With r²SCAN, static, by perturbation theory, we obtain for Pb2ZrTiO6 (PZT 50/50) [Amm2] a maximum static nonlinear optical coefficient d over all directions for parallel polarisations of 13.83 pm/V and a powder d_eff in the static limit of 8.01 pm/V.